Computed values

hexagonal Li3P in P6_3/mmc, hexagonal, As_P, doped at 1 in 18, biaxially strained by +2% in the (0001) plane | GGA-PBEsol | substitutional energy: -0.1 eV